r²SCAN run on orthorhombic InAgTeS in I2₁2₁2₁, orthorhombic finished: mixing energy relative to AgInTe₂ and AgInS₂ in the I-42d structure = 30.44 meV/atom